amorphous Ge18Se82
functional: r2SCAN meta-GGA
remark: a learned potential made the glass
static dielectric constant: 7.65

a-Si3Te7
functional: r2SCAN meta-GGA
remark: a learned potential made the glass
static dielectric constant: 10.3

a-As-Te-Sb (32 at.% Te and 18 at.% Sb, balance As)
functional: r2SCAN meta-GGA
remark: a learned potential made the glass
static dielectric constant: 30.6

a-SiB1.526N2.737 (3.108 g/cc)
functional: r2SCAN meta-GGA
remark: a learned potential made the glass
static dielectric constant: 9.56